DFT-HSE06 gives interstitial H in amorphous InGaZnO4 (mean over samples, Fermi level at the conduction band minimum, against ½H2) (remark: a learned potential made the glass; the activation energy is too high, to judge by measurements) a lowest formation energy plus long-range migration barrier (charge +1) of 0.33 eV.